First-principles data

r²SCAN+rVV10+SOC predicts that Nb10SnPb in C2/m has a formation energy of -0.1 eV/atom. PET-MAD-S 1.6+D3(BJ) (machine-learned potential) gives SiP in C2/m (+1.5% uniaxial strain along [010]) a strain energy E_s of 2.216 meV atom⁻¹ and a tension-positive uniaxial stress of 2.268 GPa. vdW-DF-cx predicts that MoRu2Ni in P-6m2 has a mean atomic volume of 13 Å^3/atom. HSE06 predicts that SrPbSO6 in P312 (on the lattice of CaPbSO6) has a frequency of the lowest Γ-point optical mode (negative values denote imaginary frequencies) of 22.66 cm⁻¹. PET-OMAD-S (machine-learned potential) predicts that Nb5Sn in Cmmm has a frequency of the lowest Γ-point optical mode (negative values denote imaginary frequencies) of 86.96 cm⁻¹. PET-OMat-S (machine-learned potential) predicts that Ca2V2O7 in P-1 (+3% uniaxial strain along [010], other dimensions held) has a strain energy E_s of 4.929 meV atom⁻¹ and a tension-positive uniaxial stress of 3.712 GPa. r²SCAN predicts that MoSiB4 in P6/mmm has a D_calc of 5.223 g/cc, a mean nearest-neighbour (NN) spacing of 1.963 Å, a cell parameter a of 2.992 Å, a c-axis lattice parameter of 6.859 Å and a ⟨d⟩ from the Si site to its 12 NNs of 2.434 Å. PET-MAD-S 1.6 (machine-learned potential) gives B7P2As3Sb2 in R3m (+3.6% biaxial strain in the (11-20) plane) a strain energy E_s of 35.67 meV atom⁻¹ and a direction-averaged in-plane stress σ_ip (positive for tension) of 10.41 GPa. r²SCAN predicts that LiScSe2 in R-3m has an electron effective mass of 0.57 m_e. TASK predicts that HgGa2S2Se2 in C2 has a directional harmonic mean hole mass ⟨1/m_h*⟩⁻¹ of 0.441 m_e. PET-MAD-S 1.6+D3(BJ) (machine-learned potential) predicts that La4Se3OAt4 in Cm has a frequency of the lowest Γ-point optical mode (negative values denote imaginary frequencies) of -86.06 cm⁻¹. r²SCAN gives SnSi5 in I-4m2 a mean atomic volume of 22 Å^3/atom. PBEsol gives HfSiO4 in P63mc a frequency of the lowest Γ-point optical mode (negative values denote imaginary frequencies) of 15.50 cm⁻¹. LDA predicts that Al2BAs3 in P3m1 (+1% uniaxial strain along [0001], other dimensions held) has a calculated E_g of 0.5 eV. PBEsol predicts that Sn4SSe3 in R-3m (-3.6% uniaxial strain along [1-100]) has a mean atomic volume of 25 Å^3/atom. HSE06+BSE predicts that rocksalt AgCl in Fm-3m (+1.6% uniaxial strain along [111]) (remark: doubtful: the pseudopotential, basis or grid may have caused an error) has an index of refraction n at a wavelength of 589 nm accounting for electron-hole attraction of 2.418. In the lab, unstrained AgCl (Fm-3m) shows a refractive index of 1.98 (approximate, over main infrared transmission range). r²SCAN gives B2PAs in I-42d (-4.5% uniaxial strain along [110], other dimensions held) a frequency of the lowest Γ-point optical mode (negative values denote imaginary frequencies) of 223.9 cm⁻¹. HSE06 gives Nb3VC2Si2 in Pm a formation energy of -0.6 eV/atom. r²SCAN gives RuAsTe in P21/c (remark: without LO-TO splitting) an ω_max(Γ) of 294 cm⁻¹. r²SCAN predicts that CdLuAlSe3Te in P1 (remark: without LO-TO splitting) has an ω_max(Γ) of 359 cm⁻¹. r²SCAN+SOC predicts that NbRu3Al2 in Cmmm has a mean atomic volume of 14 Å^3/atom. PBEsol gives Al4PBiSb2 in P-4m2 a formation energy of -0.1 eV/atom. LDA gives YTaGa in P4/nmm (on the lattice of ScTaGa) a calculated E_g of 0.0 eV. r²SCAN gives Ba2ZrPbO6 in Fm-3m a static k value of 37.